baddeleyite-type HfO2, Mo interstitial, total magnetization (μB): 1 for q = +3, 2 for q = +2, metastable minimum for q = +3
functional: HISS
remark: such values missed their lab check
lattice relaxation energy in charge state +3, starting from the relaxed structure of charge state +2: 1.03 eV
electron–phonon coupling strength (Huang–Rhys factor) in charge state +3, from the geometry of charge state +2: 22
effective phonon frequency ħΩ for charge state +3 in the +3/+2 configuration coordinate diagram: 41 meV
lattice relaxation energy in charge state +2, starting from the relaxed structure of charge state +3: 1.03 eV
electron–phonon coupling strength (Huang–Rhys factor) in charge state +2, from the geometry of charge state +3: 23
effective phonon frequency ħΩ for charge state +2 in the +3/+2 configuration coordinate diagram: 39 meV